amorphous-phase InGaZnO<sub>4</sub>, Ga atom (bonded to 4 O; 3.59 Å from the defect) at interstitial H (charge +1; as a hydroxyl; nearest metals Zn at 2.4 Å, Zn at 2.5 Å, Zn at 2.5 Å, In at 2.7 Å and Ga at 2.9 Å) / LAK on r²SCAN geometries (remark: such values missed their lab check; a learned potential made the glass; the sign means little, as η is near 1) / ⁷¹Ga quadrupolar coupling constant C_Q -17.1 MHz